{"compound": "Mn substituting for Ru at the Σ5 (310)[001] symmetric tilt grain boundary in RuAl with the CsCl structure", "system": "lowest-energy site, one solute atom per 0.84 nm²", "method": "r2SCAN", "shortest Mn-Al distance from the solute [Å]": 2.47, "shortest Mn-Ru distance from the solute [Å]": 2.51, "Bader charge of the Mn solute [e]": 0.46, "Hirshfeld magnetic moment of the Mn solute [μB]": 3.75, "Voronoi volume of the Mn solute [Å³]": 16.0}